DFT results

monoclinic La₂NiTiO₆ (lanthanum nickel titanium oxide) (space group P2₁/c, no. 14) by r²SCAN+U+rVV10 => volume 12.1 Å³ per atom
orthorhombic LuIrSi (lutetium iridium silicide) (space group Pnma, no. 62) by r2SCAN => bulk modulus 168 GPa
monoclinic AsGa₃S₃ (space group Cm, no. 8) by r²SCAN+rVV10 => density 4.08 g/cm³, energy above competing phases 25 meV/atom, cohesive energy 3.74 eV/atom
monoclinic Hg₂NpO₄ (mercury neptunium oxide) (space group C2/c, no. 15) by r²SCAN+rVV10 => largest atomic moment 0.98 μB, magnetisation 0.00 T, lead of parallel spins over the best other order -7 meV per magnetic atom
tetragonal Ge₂La₂OSc₂ (space group I4/mmm, no. 139) by r²SCAN+rVV10 => shear modulus 56 GPa, Young's modulus 138 GPa
orthorhombic CN₂Ti₃ (space group Immm, no. 71) by r2SCAN => energy of formation -1.66 eV per atom
Ag2CdSnS4 (space group Pm) by HSE06 => calculated band gap 0.42 eV
hexagonal La-Ni-Rh compound LaNi₂Rh₃(303̄1) (space group P6/mmm, no. 191), no spin by r2SCAN => surface energy 1.98 J/m²
Sc2W3Ge4 (space group Pnma) by r2SCAN => density 10.46 g/cm³, cohesive energy 5.65 eV/atom, states at Fermi level 0.37 per eV per atom
monoclinic Sr₇MgTi₁₂O₃₂ (strontium magnesium titanium oxide) (space group Cm, no. 8) by HSEsol => volume 12.7 Å³ per atom
Cd3TeSe2 (space group Cc), (101) surface by r²SCAN+rVV10 => surface energy 0.43 J/m²
pyrochlore gadolinium hafnate by r²SCAN (on a learned potential's structures, which DFT didn't relax again where its forces were small, with any size correction from that potential's own relaxations) (remark: here with no correction for the supercell's size) => migration barrier for O by vacancies along the easiest path 0.87 eV
γ-tantalum oxynitride, interstitial Zn by the study of a defect (r²SCAN, against HSE06's band edges) => defect's formation energy in mid-gap, under the growth that favours it -0.15 eV, interstitial's formation energy in mid-gap, from its element -0.15 eV
trigonal Fe₃AlSi₂ (iron aluminum silicide) (space group P3̄m1, no. 164), (101̄3) surface plane, no spin by r2SCAN => surface energy 2.70 J/m²
C40 NbSi2 (space group P6222), (11-21) surface by RPBE => adsorption energy of H by RPBE -0.03 eV
CaIrCu (space group Imma) by r2SCAN => largest atomic moment 0.32 μB, magnetisation 0.07 T, size of the spin polarisation at Fermi level 14 %, lead of parallel spins over the best other order 6 meV per magnetic atom
Cs3Ag3Bi2 (space group R-3m) by r2SCAN => density 6.05 g/cm³, energy above competing phases 2 meV/atom
cubic CuPd₅Se₈ (copper palladium selenide) (space group F4̄3m, no. 216) by r2SCAN => density 7.03 g/cm³, energy above competing phases 21 meV/atom, cohesive energy 3.50 eV/atom, states at Fermi level 0.50 per eV per atom
cubic Sn₁₅IrTe₁₆ (tin iridium telluride) (space group Im3̄m, no. 229) by r²SCAN+rVV10 => shear modulus 28 GPa, Young's modulus 69 GPa
CaGe4O9 (space group C2) by HSE06 => calculated band gap 5.17 eV
hexagonal LuFe₄B (lutetium iron boride) (space group P6/mmm, no. 191) by r2SCAN => shear modulus 93 GPa, Young's modulus 235 GPa
Ca24Mg7ScO32 (space group Fmmm) by r²SCAN0 => volume 12.6 Å³ per atom
cubic Cs₂NaGdBr₆ (cesium sodium gadolinium bromide) (space group Fm3̄m, no. 225) by r2SCAN => calculated band gap 3.53 eV
BaCu2Ga2 (space group C2/c) by r2SCAN => volume 21.7 Å³ per atom
Hf2Zr2O (space group P4/mmm) by r2SCAN (remark: 49% if the elements aren't told apart) => share of the equilibrium shape on its main form of face 32 %
NaHoHf2O6 (space group Imm2) by r²SCAN+rVV10 (remark: 4f moments left out) => net moment 0.00 μB per atom
monoclinic Mg₂CdTe₃ (magnesium cadmium telluride) (space group Cc, no. 9), (010) surface plane, atoms: as cut, against: water by band alignment in G0W0 (on r²SCAN's bands) => ionisation energy by G0W0 6.23 eV, electron affinity by G0W0 2.96 eV, margin for making hydrogen at pH 7 by G0W0 1.06 eV, margin for making oxygen at pH 7 by G0W0 0.97 eV, limiting margin for splitting neutral water by G0W0 0.97 eV
BaZn2O3 (space group Immm), (112) surface by r²SCAN+rVV10 => surface energy 1.14 J/m²
monoclinic Mn-Fe compound Mn₂Fe₃(113̄) (space group C2/c, no. 15) by r2SCAN => surface energy 1.85 J/m²
LaCu5Ga7 (space group Imm2) by r2SCAN => shear modulus 55 GPa, Young's modulus 140 GPa
AgIn31Te16Se32 (space group P1), no spin by r²SCAN+rVV10 => density 5.07 g/cm³, cohesive energy 3.19 eV/atom
GdSb2O4I (space group P21/c) by r2SCAN => shear modulus 31 GPa, Young's modulus 75 GPa